Ba1 Hf2 O6 Sr1 (space group P4/mmm), P4/mmm order with 67% unlike pairs by GGA-PBE (remark: doubtful: it includes the strain energy of another functional's geometry) → total energy with respect to the P4/mmm configuration with 33% unlike-atom pairs 1.901 meV/atom